Calculated properties

Compound  System  Method  Remark  Result
pristine Ru(0001)  surface Ru atom (bonded to 9 Ru, and to Si of the adsorbate; level with the adsorbate-free surface's top heavy atom; one of 2 alike) beside reacted SiH2 (split into SiH (on Ru) and H (on Ru)), coverage 0.99 × 10¹⁴ cm⁻²  RPBE ΔSCF on r2SCAN+rVV10 geometries  its lab check passed, but had no case like this; other products may be lower  ruthenium 3d5/2 electron binding energy below the Fermi level after calibration against a single experimental peak 279.60 eV; Ru 3d5/2 CLS relative to the substrate component -0.39 eV
pristine RuAl(110)  surface Ru atom (bonded to H, 6 Al and 4 Ru; level with the adsorbate-free surface's top heavy atom; one of 2 alike) beside intact adsorbed ZrCp(NMe2)3, coverage 1.00 × 10¹⁴ cm⁻²  RPBE ΔSCF on r2SCAN+rVV10 geometries  its lab check passed, but had no case like this; its calibration, in a metal, may not carry over  ruthenium 3d5/2 electron binding energy below the Fermi level after calibration against a single experimental peak 278.56 eV